Calculated properties

LiY2Cr3O6(CO3)2 [P-1, triclinic]; r2SCAN; energy of formation: -2.54 eV/atom
GeV4S8 [F-43m]; r2SCAN; energy of formation: -1.04 eV/atom
LuZn3WN5 [P21, monoclinic]; r2SCAN; energy of formation: -0.69 eV/atom
MoPdAg2 [P21/m, monoclinic]; r2SCAN; energy of formation: -0.03 eV/atom
Y2BiO5 [P21/c, monoclinic]; r2SCAN+rVV10; energy of formation: -2.91 eV/atom
ZnTi2GeS6 [Pm]; r2SCAN+rVV10; energy of formation: -1.11 eV/atom
ABW-type CsFeSiO4; r2SCAN; energy of formation: -2.39 eV/atom
W4Zn3 [R-3m, rhombohedral]; r2SCAN; energy of formation: 0.24 eV/atom